Simulation summary

delafossite-type CuTaN2 / r2SCAN+rVV10 / formation energy -0.74 eV per atom
Pd7Sn4 [P3121, No. 152] / r²SCAN / formation energy -0.51 eV per atom
V6FeNi [Pm-3, No. 200] / r²SCAN / formation energy -0.13 eV per atom
Cs16Ag7Nd8SnBr48 [Fm-3m, No. 225] / GGA-PBEsol / formation energy -1.53 eV per atom
MgCu3Au4 [I4/mmm, No. 139] / r²SCAN / formation energy -0.20 eV per atom
YN [F-43m, No. 216] / r²SCAN / formation energy -1.67 eV per atom [observed: YN (fcc, Fm-3m): formation enthalpy = -71.5 kcal/mol (298 K)]
Y2ZnS4 [Pnma] / r2SCAN+rVV10 / formation energy -1.99 eV per atom
BeCdGe2P4 [I-42m, No. 121] / HSE06 / formation energy -0.20 eV per atom